Calculated properties

## Al$_3$Sc in Pm-3m, free-standing [100] nanowire (d = 0.8 nm), 12 atoms per repeat, as Al9Sc3
r2SCAN meta-GGA results
mean bond-length relaxation (d$_{relaxed}$ − d$_{ideal}$)/d$_{ideal}$ from the ideal cut: -1.2 %
largest center-to-center distance between atoms across the nanowire: 6.4 Å

## amorphous InGaZnO4 of low density (4.75 g/cm³), O atom (bonded to 2 In and 1 Zn at 1.89 to 2.23 Å), defect-free, quenched sample 6
LAK on r2SCAN geometries results
remark: such values missed their lab check; a learned potential made the glass
¹⁷O quadrupolar coupling constant C_Q: 4.83 MHz

## boundary between matrix and twin for (212) twinning in C11b-phase MoSi$_2$
RPBE results
remark: not checked against measurements
grain boundary energy: 1.877 J/m2

## defect complex of N_O and F near the interface of amorphous Al$_2$O$_3$ on amorphous InGaZnO$_4$, 6.5 Å into the amorphous InGaZnO4 from interface 1
HISS results
remark: one site in one model; the glass itself may hold the carrier; includes a wider rearrangement of the stack; an unsure charge correction; its depth differs with its charge; the same calculation in HSE06 missed its lab check
Fermi level above the amorphous InGaZnO$_4$ VBM at which charge states +4 and 0 have equal formation energy: 2.84 eV
Fermi level above the amorphous InGaZnO$_4$ VBM at which charge states +4 and -2 have equal formation energy: 2.89 eV

## zinc blende Ge$_{0.5}$Si$_{0.5}$ in F-43m, aluminum replacing germanium, ordered model, charge -1, no free-carrier scattering
r2SCAN + T-matrix and Boltzmann transport results
remark: this method missed its lab check on dopants that give free carriers; the real, disordered material conducts heat much less well
lattice contribution to the thermal conductivity at 300 K with 1 × 10¹⁷ defects per cm³: 128 W m⁻¹ K⁻¹
phonon thermal conductivity at 300 K and a defect density of 1 × 10¹⁸ cm⁻³: 127 W m⁻¹ K⁻¹
lattice heat conductivity for 1 × 10¹⁹ defects per cubic centimeter at 300 K: 121 W m⁻¹ K⁻¹
phononic thermal conductivity at 300 K with 1 × 10²⁰ defects per cubic centimeter: 86.3 W m⁻¹ K⁻¹
k$_L$ (300 K, defect conc. 1e21 cm⁻³): 34.5 W m⁻¹ K⁻¹

## amorphous oxide with a metal composition of In:Ga:Zn = 2:1:3, In atom (bonded to 5 O and 1 H; to 6 O without the defect; 2.28 Å from the defect) at an O vacancy holding one H (charge +1; as H on metal; the missing O was bonded to 2 In, 1 Ga and 1 Zn; nearest metals In at 2.1 Å, In at 2.3 Å, Ga at 2.3 Å, Zn at 3.0 Å and Zn at 3.4 Å)
LAK on r2SCAN geometries results
remark: such values missed their lab check, which had only other elements; a learned potential made the glass; the sign means little, as η is near 1
C_Q(¹¹⁵In): -263 MHz

## S at the Σ5 (001) twist grain boundary in fcc Ir, one solute atom per 0.74 nm²
r2SCAN meta-GGA results
remark: not checked against measurements
segregation energy to the free surface, referenced to a substitutional solute in bulk Ir, most favourable site on either fracture surface (negative favours segregation): -5.54 eV

## amorphous oxide with a metal composition of In:Ga:Zn = 2:1:2, O atom (bonded to 2 In and 2 Zn; 3.81 Å from the defect) at interstitial H (charge -1; as a hydroxyl; nearest metals Ga at 2.3 Å, In at 2.4 Å, Zn at 2.7 Å, In at 2.7 Å and Zn at 2.8 Å)
HSE06 on r2SCAN geometries results
remark: such values missed their lab check; a learned potential made the glass; it may ionize in a larger cell; metals trap two of the electrons, and in HSE06 such forms are almost never as stable as charge +1
¹⁷O quadrupolar coupling constant C_Q: 3.32 MHz

## GaP, silicon interstitial defect
r2SCAN meta-GGA results
net atomic charge of Si from Bader analysis, defect charge state +2: 0.93 e

## an isolated pair of neutral Ca and Zn atoms, lowest electronic state found, relative to the separate atoms
scalar-relativistic ωB97M-V results
remark: not checked against measurements
pair potential V(r) at r = 3 Å: 0.200 eV
pair potential V(r) at r = 3.25 Å: 0.048 eV

## LaSi$_2$ in I4$_1$/amd, silicon vacancy
PBEsol + transition-state theory with r2SCAN vibrations results
remark: the same calculation in r2SCAN missed its lab check on diffusion in compounds
log₁₀(D$_d$ / cm² s⁻¹) of the defect itself at 300 °C, perpendicular to the c axis: -4.8

## NbSe$_3$ in P2$_1$/m, r2SCAN structure, axes b < a < c
HSE06 + Boltzmann transport with a constant mean free path results
remark: the same calculation in r2SCAN missed its lab check; without dispersion, so weakly bound layers or chains may lie too far apart; so anisotropic that a polycrystal's value can lie far from the mean; numerically unsure, as it hardly conducts in one direction
orientationally averaged weak-field ordinary Hall coefficient at 295 K: -67.0 ×10⁻¹⁰ m³/C

## AlN, hydrogen–lithium complex (H$_{\mathrm{i}}$–Li$_{\mathrm{Al}}$), in its lowest form at each charge
DD-r2SCAN results
remark: the spin is unsure; not checked against measurements
min eig(P$_{ij}$), elastic dipole tensor, q = +1, E$_F$ − E$_{VBM}$ = 0 (positive for expansion): 5.2 eV
P$_2$ (principal elastic dipole components ordered P$_1$ ≤ P$_2$ ≤ P$_3$, positive = expansive), q = +1, E$_F$ = E$_{VBM}$: 5.5 eV
largest principal elastic dipole component, q = +1, Fermi level referenced to and set at the VBM (positive sign for lattice dilation): 15.4 eV

## bare α-quartz SiO2(0001), closed by siloxane bridges, band of the twist of CH2 bonded to C and N (4 modes per cell) at the reacting site after the step Hf(NEtMe)4 → Hf(NEtMe)3* + NEtMe*, 1.4 nm² cell
r2SCAN+rVV10 results
remark: not checked against measurements; the product may have lower forms
surface-normal component of the infrared intensity per cell: 1.8 km/mol

## beta-Si3N4 in P63/m, interstitial As, charge +2, 1 unpaired electron, no free-carrier scattering, 1e20 defects/cm³, averaged over directions
r2SCAN + T-matrix and Boltzmann transport results
remark: this method missed its lab check on dopants that give free carriers; the defect's scattering is probably a little low; leaves out scattering by the defect's spin or reorientation; this method makes the pure crystal's conductivity far too high; rough, as an atom is too loosely held to be harmonic
extra thermal resistivity at T = 300 K: 3.2 m K/kW

## SiF on the mixed nickel/silicon-terminated NiSi (111) surface
RPBE//rev-vdW-DF2 results
remark: the same calculation in rev-vdW-DF2 missed its lab check
formation energy taking HF(g), SiH$_4$(g) and H$_2$(g) as reference states: -1.66 eV